Calculated properties

According to r2SCAN + transition-state theory with a kT/h prefactor, a Si dangling bond (backed by three Si, a centre of the Pb family) near the interface of SiO₂/Si(001) interface (model 3) (0.9 Å into the Si from interface 1, total charge 0, reaction: Si-H + NH3 → Si-NH2 + H2) (remark: one path at one site in one model; not checked against measurements) has a log10 of the ZPE-corrected forward rate constant in s⁻¹ at 125 °C of -3.0, a log10 of the ZPE-corrected forward rate constant in s⁻¹ at 400 °C of 3.8, a log10 of the reverse-reaction rate per second with zero-point vibrational energy correction, 125 °C of -2.6 and a log10 of the reverse-reaction rate per second with zero-point vibrational energy correction, 400 °C of 4.0.
According to r2SCAN+rVV10 + transition-state theory with a kT/h prefactor, a Si dangling bond back-bonded to three O atoms near the interface of SiO₂ on Si₀.₇₅Ge₀.₂₅(110) strained to Si (4.3 Å into the amorphous SiO2 from interface 2, total charge 0, reaction: Si-H + H2O → Si-OH + H2) (remark: one path at one site in one model; may include a change elsewhere in the stack; not checked against measurements) has a log10 of the ZPE-corrected forward rate constant in s⁻¹ at 125 °C of 4.1, a log10 of the ZPE-corrected forward rate constant in s⁻¹ at 400 °C of 7.9, a log10 of the reverse-reaction rate per second with zero-point vibrational energy correction, 125 °C of -14.1 and a log10 of the reverse-reaction rate per second with zero-point vibrational energy correction, 400 °C of -2.8.
According to r2SCAN+rVV10 + transition-state theory with a kT/h prefactor, O-vacancy defect near the interface between GeO₂ and Ge(001) (5.1 Å into the amorphous GeO2 from interface 2, total charge 0, reaction: Ge-Ge + HF → Ge-F + H-Ge) (remark: one path at one site in one model; may include a change elsewhere in the stack; not checked against measurements) has a log10 of the ZPE-corrected forward rate constant in s⁻¹ at 125 °C of -1.9, a log10 of the ZPE-corrected forward rate constant in s⁻¹ at 400 °C of 4.4, a log10 of the reverse-reaction rate per second with zero-point vibrational energy correction, 125 °C of -12.6 and a log10 of the reverse-reaction rate per second with zero-point vibrational energy correction, 400 °C of -2.0.
At the RPBE + transition-state theory with a kT/h prefactor level, near-interfacial V_O in an amorphous Al₂O₃/SiO₂ bilayer, both layers amorphous (5.2 Å into the amorphous Al2O3 from interface 1, total charge 0, reaction: among the atoms of the O vacancy + H2, a step that breaks Al-O, Al-H, Al-H, Al-O, Al-H and Al-O and forms Al-O, Al-O, Al-O and Al-H) (remark: one path at one site in one model; a more direct path may be much lower; more than one step, with one saddle converged; not checked against measurements) shows a log10 of the ZPE-corrected forward rate constant in s⁻¹ at 125 °C of 0.6 and a log10 of the ZPE-corrected forward rate constant in s⁻¹ at 400 °C of 5.8.
At the HSE06 + transition-state theory with a kT/h prefactor level, an intact Si–N bond close to the Si₃N₄/polar-face Al₀.₂₅Ga₀.₇₅N interface (1.1 Å into the amorphous Si3N4 from interface 2, the N face, (000-1), of Al0.25Ga0.75N against Si3N4, total charge 0, reaction: Si-N + H2O → Si-OH + H-N) (remark: one path at one site in one model; the bonds that change differ from those named; an end point may not be fully relaxed; may include a change elsewhere in the stack; more than one step, with one saddle converged; not checked against measurements) shows a log10 of the ZPE-corrected forward rate constant in s⁻¹ at 125 °C of -10.3 and a log10 of the ZPE-corrected forward rate constant in s⁻¹ at 400 °C of -0.6.
At the r2SCAN + transition-state theory with a kT/h prefactor level, the oxygen monovacancy in the near-interface region of nitrogen-incorporated SiO₂ on the 4H-SiC polar faces (2.3 Å into the amorphous SiO2 from interface 1, the Si face, (0001), of 4H-SiC against nitrided SiO2, total charge +1, reaction: Si-H-Si → Si-Si + H on a nearby anion) (remark: one path at one site in one model; a higher saddle may be missing; not checked against measurements) shows a log10 of the ZPE-corrected forward rate constant in s⁻¹ at 125 °C of -21.9 and a log10 of the ZPE-corrected forward rate constant in s⁻¹ at 400 °C of -7.5.
According to r2SCAN + transition-state theory with a kT/h prefactor, Si dangling bond with two N and one O back bonds near the Si(001)/Si₄O₅N₂ interface (1.9 Å into the amorphous Si4O5N2 from interface 1, total charge 0, reaction: Si-Cl + H2O → Si-OH + HCl) (remark: one path at one site in one model; more than one step, with one saddle converged; not checked against measurements) has a log10 of the ZPE-corrected forward rate constant in s⁻¹ at 125 °C of -8.9, a log10 of the ZPE-corrected forward rate constant in s⁻¹ at 400 °C of 0.2, a log10 of the reverse-reaction rate per second with zero-point vibrational energy correction, 125 °C of -15.1 and a log10 of the reverse-reaction rate per second with zero-point vibrational energy correction, 400 °C of -3.4.
According to HSE06 + transition-state theory with a kT/h prefactor, an unsaturated bond on a Ga atom bonded to three As atoms, close to the interface of Al₂O₃ on In₀.₅Ga₀.₅As(110) (1.2 Å into the In0.5Ga0.5As from interface 1, the upper (110) face of In0.5Ga0.5As against Al2O3, total charge 0, reaction: Ga-H → bare Ga + H on a nearby anion) (remark: one path at one site in one model; not checked against measurements) has a log10 of the ZPE-corrected forward rate constant in s⁻¹ at 125 °C of -18.1, a log10 of the ZPE-corrected forward rate constant in s⁻¹ at 400 °C of -5.2, a log10 of the reverse-reaction rate per second with zero-point vibrational energy correction, 125 °C of 3.4 and a log10 of the reverse-reaction rate per second with zero-point vibrational energy correction, 400 °C of 7.5.